DFT results

a single In adatom at an A step (with a square microfacet) of Rh(111)
functional: RPBE
remark: the same calculation in r2SCAN+rVV10 missed its lab check on barriers
upper-terrace surface diffusion activation energy, hop mechanism: 0.057 eV
ledge diffusion barrier, hopping at the foot of the step: 0.307 eV
step-edge crossing barrier for a downward hop, referenced to the adatom at the upper edge: 0.223 eV
saddle-point energy for hopping down the step relative to the terrace-diffusion saddle point: 0.190 eV
descent saddle-point energy for the exchange mechanism, relative to the upper-edge adsorption site: 0.820 eV
Schwoebel barrier for exchange at the step edge (descent saddle less terrace saddle): 0.787 eV

Ga-Zn-O in the amorphous phase (Ga:Zn at. ratio 5:1), Ga atom (with a share of the trapped electrons; neighbours O at 1.90, 1.93 and 2.05 Å; nearest metal Ga at 2.49 Å; 1.74 Å from the defect) at an O vacancy (charge 0; the missing O was bonded to 3 Ga; nearest metals Ga at 1.5 Å, Ga at 1.7 Å, Ga at 2.4 Å, Ga at 3.1 Å and Ga at 3.4 Å)
functional: HSE06 on r2SCAN geometries
remark: such values missed their lab check; a learned potential made the glass
⁷¹Ga quadrupole coupling C_Q (eQV_zz/h): -36.9 MHz
ηQ: 0.52